Calculated properties

| Crystal | Space group | Case | Theory | V/N [Å^3/atom] |
|---|---|---|---|---|
| monoclinic PtCo2NiSi4 | Pm, no. 6 | - | PET-OMat-S (machine-learned potential) | 13 |
| Ge2Si | P3m1 | +1.5% biaxial strain in the (0001) plane | PBEsol | 22 |